Simulation summary

DFT (PBEsol) gives Zr₂Ti₂CoIrSi₄ (C222, No. 21) a net moment of 0.1 μB per atom.